Formula	Space group	Case	Method	Remark	Result
gallium zinc oxide (amorphous, 5 Ga per 1 Zn)	-	O atom (bonded to 2 Ga and 1 Zn; to 3 Ga and 1 Zn without the defect; 2.73 Å from the defect) at interstitial H (charge -1; as H on metal; nearest metals Ga at 1.6 Å, Ga at 1.6 Å, Ga at 2.9 Å, Ga at 3.0 Å and Ga at 3.3 Å)	HSE06 on r²SCAN geometries	such values missed their lab check; a learned potential made the glass; usually not the lowest form at this charge	quadrupole coupling C_Q of ¹⁷O 3.68 MHz
wurtzite ZnO	P63mc	N on O's site next to S on O's site, charge 0, spin 1/2, about Cs symmetry, nucleus: N with 4 Zn at 1.97 to 1.98 Å, part of the defect and with the most spin	PBEsol on HSE06 geometries	-	isotropic ¹⁴N hyperfine coupling a 16.2 MHz; axial ¹⁴N hyperfine coupling b (A∥ = a + 2b) 23.0 MHz; quadrupole coupling eQVzz/h of ¹⁴N 3.26 MHz; net spin on the atom (in its Voronoi cell) 0.492 electrons
MoF₆(ads) → MoF₅(ads) + F(ads) on MoSi₂(112) (tetragonal, Si termination, I precoverage 4.8 nm⁻²)	-	1.24 nm² cell	rev-vdW-DF2	the surface itself rearranges; the layer rearranges into a higher form than its reference, and a lower one may exist	Mo-F distance in the transition state (breaking bond) 3.33 Å; magnitude of the transition state's imaginary frequency (rigid slab) 30 cm-1; net Bader charge on the adsorbate in the transition state -1.64 e; zero-point correction to the forward barrier -0.01 eV
reaction of Ti(CH₃)Cl₃ with SiHCl₃ to form Ti(SiCl₃)Cl₃ and CH₄ in the gas phase	-	-	transition-state theory with Eckart tunneling on ωB97M-V//ωB97X-D3(BJ)	not checked against measurements	log10 of the rate constant in cm³ molecule⁻¹ s⁻¹ (100 °C, high-pressure limit) -33.2; log10 of the rate constant in cm³ molecule⁻¹ s⁻¹ (200 °C, high-pressure limit) -29.5; log10 of the rate constant in cm³ molecule⁻¹ s⁻¹ (300 °C, high-pressure limit) -27.1; log10 of the rate constant in cm³ molecule⁻¹ s⁻¹ (400 °C, high-pressure limit) -25.3
hydroxylated ZrO₂(1̄11) of the monoclinic phase, with 4.5 bridging OH groups per nm²	-	reaction O-H* + Zr(NEt2)4 → O-Zr(NEt2)3* + HNEt2 (first ligand exchange), 1.33 nm² cell	HSE06-D3(BJ)//r²SCAN+rVV10	not checked against measurements; includes a rearrangement after desorption	desorption energy of the gaseous product -0.17 eV
single N adatom on uncoated TiC(100)	-	-	r²SCAN+rVV10	this method missed its lab check on barriers	hopping diffusion barrier in the easiest direction 0.784 eV
wurtzite Al₀.₈₆Sc₀.₁₄N(0001) thin-film capacitor with its top and bottom Ta(111) electrodes shorted together	-	8 cation planes thick, ordered alloy with zigzag chains of the rarer cation, bcc Ta strained to fit the film, abrupt single-domain model, planes counted from the interface that the polarization points away from	r²SCAN+rVV10	not checked against measurements; an electrode reconstructed	out-of-plane polar cation-anion offset in cation plane 7 0.55 Å; out-of-plane polar cation-anion offset in cation plane 8 0.61 Å
reaction Ni(EtCp)2* → Ni(cyclo[C(CHCH3)CHCHCHCH])(EtCp)* + H* on Al-terminated NiAl(100)	-	-	harmonic transition-state theory on optB88-vdW//rev-vdW-DF2	the same calculation in rev-vdW-DF2 missed its lab check on barriers	log10 of the forward rate constant in s⁻¹ (200 °C) 6.1; log10 of the forward rate constant in s⁻¹ (300 °C) 7.4; log10 of the forward rate constant in s⁻¹ (400 °C) 8.4; log10 of the reaction probability per collision from the gas (300 °C) 0.0
aqueous reaction H2O2 + Si(OH)3(OSi(OH)2(NHSiH3)) → SiH3(NH2) + Si(OH)2(OOH)(OSi(OH)3)	-	undissociated molecules at 1 mol/L in pure water, no explicit solvent	LC-ωPBE-D3(BJ)/SMD//B3LYP-D4	checked against only a few measurements	Gibbs energy of reaction at 25 °C -3.4 kJ/mol
reactant complex of the gas-phase ligand exchange MoO2(acac)2 + SiH2Cl2 → MoO2(acac)Cl + SiH2ClOC(CH3)(CHC(CH3)(O))	-	singlet; acac: acetylacetonate	ωB97X-D3(BJ)	-	entropy at 298 K and 1 bar relative to the separated reactants -162.6 J/(mol K); total Hirshfeld charge on the first reactant's atoms 0.08 e
H-free amorphous silicon oxycarbide with 9 at.% C (Si₄₂C₁₀O₆₄ model)	-	reaction Si-C + HCl → Si-Cl + H-C of one molecule with one Si-C bond, at one 1.88 Å bond picked for a low transition state, with the attacked Si bonded to 2 O and 2 C, and the leaving C to 4 Si at angles of 87°, 109° and 139° to the bond	PBE0-D3(BJ) on r²SCAN+rVV10 geometries	the same calculation in r2SCAN+rVV10 missed its lab check on reaction energies; the glass is a bond-switching model	reaction energy (from the free gas and the empty glass, negative if favourable) 0.85 eV
InAs	F4̄3m, cubic	in shear on (001) along [110], other stresses relaxed	HSE06 on r²SCAN geometries	on a coarse k-mesh that may miss the band edges	band gap (at r2SCAN's highest stress) 0.00 eV
reaction Ru(EtCp)* + H* → Ru* + EtCpH* on Al/Ru-terminated RuAl(110)	-	EtCpH: 1-ethylcyclopentadiene	RPBE//rev-vdW-DF2	this method puts whole depositions too far uphill	reaction energy (each species adsorbed separately) 1.72 eV
amorphous In-Ga-Zn-O (In:Ga:Zn = 3:2:1)	-	O atom (bonded to 1 In, 1 Ga and 1 Zn at 1.82 to 2.06 Å), defect-free, quenched sample 7	DFT (r2SCAN)	such values missed their lab check; a learned potential made the glass	quadrupole coupling C_Q of ¹⁷O 3.74 MHz; field-gradient asymmetry η 0.52
reaction Hf(NH2)CpCl3* + H* → Hf(NH2)CpCl2* + HCl* on Hf/N-terminated HfN(100)	-	-	rev-vdW-DF2	this method missed its lab check; a reactant or product has no intact minimum	activation barrier from the separately adsorbed reactants 3.46 eV
gas-phase abstraction Rh(EtCp)(chd) + CH3 → Rh(cyclo[C(CHCH3)CHCHCHCH])(chd) + CH4	-	chd: 1,3-cyclohexadiene	transition-state theory with Eckart tunneling on r²SCAN-D4//ωB97X-D3(BJ)	not checked against measurements	log10 of the rate constant in cm³ molecule⁻¹ s⁻¹ (100 °C, high-pressure limit) -15.3; log10 of the rate constant in cm³ molecule⁻¹ s⁻¹ (200 °C, high-pressure limit) -14.9; log10 of the rate constant in cm³ molecule⁻¹ s⁻¹ (300 °C, high-pressure limit) -14.6; log10 of the rate constant in cm³ molecule⁻¹ s⁻¹ (400 °C, high-pressure limit) -14.3